Calculated properties

RbK4CuSb2 [R-3m] by GGA-PBEsol -> conduction-band effective mass 0.19 m_e
InAl4SbAs4 [Imm2, orthorhombic] by optB88-vdW -> conduction-band effective mass 0.08 m_e
NbOsAs [F-43m] by mTASK -> conduction-band effective mass 0.30 m_e
Cs2Hg3Pb2S8 [P-1] by HSE12s -> conduction-band effective mass 0.46 m_e
NaLuSb2O6 [R3] by r²SCAN -> conduction-band effective mass 0.48 m_e
Sr2Pb [Fm-3m, cubic] by WC -> conduction-band effective mass 0.10 m_e
Li8SF6 [R-3, rhombohedral] by LDA+U -> conduction-band effective mass 0.65 m_e
RbAgZnS2 [C2/c] by r2SCAN+D3(BJ)-ATM -> conduction-band effective mass 0.22 m_e
MgCdZn2TeS3 [Cm] by GGA-PBEsol -> conduction-band effective mass 0.15 m_e
Ga4NPSbAs [I-4, tetragonal] by r²SCAN -> conduction-band effective mass 0.08 m_e
CdTl2SiSe4 [I-42m, tetragonal] by GGA-PBEsol -> conduction-band effective mass 0.36 m_e
KLiBe2As2 [P-3m1] by r²SCAN -> conduction-band effective mass 0.53 m_e
Li3Ag2AuF6 [C2/m, monoclinic] by HSE06 -> conduction-band effective mass 1.25 m_e
BeCdZn2Te4 [P-4m2, tetragonal] by r²SCAN -> conduction-band effective mass 0.14 m_e
Ba4ZnCuO6 [C2/m, monoclinic] by HSE06 (remark: doubtful) -> conduction-band effective mass 0.62 m_e
Ga4TeS3Se2 [Cm, monoclinic] by WC -> conduction-band effective mass 0.45 m_e
SrLaNaSSe2 [Cmcm, orthorhombic] by GGA-PBEsol -> conduction-band effective mass 0.60 m_e
gallium vanadate [C2/m, monoclinic] by r2SCAN+rVV10 (remark: doubtful) -> conduction-band effective mass 1.86 m_e
barium hafnium sulfide [R-3c, rhombohedral] by GGA-PBEsol -> conduction-band effective mass 0.30 m_e
Li3Ba2SrP3 [R32, rhombohedral] by r²SCAN -> conduction-band effective mass 0.23 m_e
Ga3Al2As4Sb [Cm] by HISS -> conduction-band effective mass 0.36 m_e
Li3Ta2BiO9 [P-3m1, trigonal] by GGA-PBEsol -> conduction-band effective mass 0.53 m_e
Lu3ScC2Cl4 [Pm] by rVV10 (remark: doubtful: it relaxed to a cell whose proportions differ from the given one's by over 8%) -> conduction-band effective mass 0.53 m_e
NaBTiO4 [I-4, tetragonal] by HSE06 -> conduction-band effective mass 3.25 m_e